Simulation summary

Within PBE+D3(BJ), monoclinic In6Se5S (No. 8) is found to have an a-axis lattice constant of 16.70 angstrom, a b of 4.013 angstrom, a lattice parameter c of 12.42 angstrom, a ρ of 5.362 g/cc, a mean nearest-neighbour distance of 2.629 angstrom and an interaxial angle β in the conventional cell of 123.8 deg.